Computed values

crystal & space group & functional & free f ion's effective moment at 300 K [μB] \\
\hline
Eu1 I1 O1 & #129 & the free ion's multiplets & 3.1 \\